Computed values

compound & space group & case & functional & remark & result \\
\hline
monoclinic LiFeSiO4 & Pc & neutral oxygen vacancy (V_O) (site 2 of 4), 28-atom cell, from the pure elements & PBEsol & - & defect formation enthalpy ΔHf 4.78 eV \\
orthorhombic SrCaGeO4 & Cmcm & - & TASK & doubtful & mh* (harmonic average over directions) 1.537 m_e \\
orthorhombic Mg3PtPd & Cmcm & (110) facet, 8.8 Å film & r2SCAN & - & near-Fermi-level density of states (DOS, window half-width ≈ 0.2 eV) 0.315 states/eV per atom \\
tetragonal LaNi4Zn2 & I4/mmm & (100) facet, 9.3 Å film & MACE-MPA-0 (machine-learned potential) & - & γ_surf 1.36 J/m2 \\
MoSi2-type Au2Al & - & lithium substituting for aluminum (Li_Al), 1 in 9 & r2SCAN+rVV10 & - & substitution energy -0.54 eV \\
orthorhombic Ti4Ni2P3 & Amm2 & - & HSE06 & - & theoretical bandgap 0.00 eV \\
cubic IrIn2 & Fm-3m & neutral native indium interstitial (In_i), 24-atom cell, Ir-rich & HSE06 & doubtful: it includes the strain energy of another functional's geometry & defect formation enthalpy ΔHf 0.89 eV \\
monoclinic Sr2Mg2AgAu3Zn2 & C2 & - & r2SCAN & - & near-Fermi-level density of states (DOS, window half-width ≈ 0.4 eV) 0.439 states/eV per atom \\
Au2CuSn3 & C2/m & (100) surface, 19.5 Å film & r2SCAN & - & theoretical bandgap 0.00 eV \\
tetragonal HfPtPd2 & I4/mmm & (100) facet, 4.0 Å film & r2SCAN & - & mean distance to the closest neighbouring atom 2.645 Å; slab thickness between the outermost nuclei 2.043 Å; shortest nearest-neighbor distance 2.592 Å \\
tetragonal La4Cu8Ge2Sb5P & I-42m & - & MACE-MPA-0 (machine-learned potential) & - & maximum zone-centre vibrational frequency of the computational cell 237.2 cm^-1; mixing energy relative to La2Cu4GeSb3 and La2Cu4GeP3 in the P-4m2 structure -5.165 meV per atom \\
rhombohedral Sr2SbBr & R-3m & (11-20) facet, 4.7 Å film & HSE06 & - & valence band maximum below the vacuum level 4.13 eV \\
cubic BaFeO3 & - & gallium substituting for iron (Ga_Fe), 1 in 7 & PBEsol & - & substitution energy -0.64 eV \\
orthorhombic Mg2Ga4SnGeN8 & Amm2 & - & HSE06 & - & volume per atom 12.1 A^3/atom \\
rhombohedral Sc2Co3Pt & R-3m & neutral scandium vacancy (V_Sc), 24-atom cell & LDA & - & near-Fermi-level density of states (DOS, window half-width ≈ 0.4 eV) 1.176 states/eV per atom; near-EF spin polarization -29.55 %; M_tot per cell 8.405 μB; max. atomic spin moment ms 0.882 μB \\
double perovskite Ba2YSbO6 & Fm-3m & - & r2SCAN+rVV10 & - & theoretical largest gap near EF 4.840 eV; theoretical energy separation between the highest filled and lowest empty states 4.840 eV \\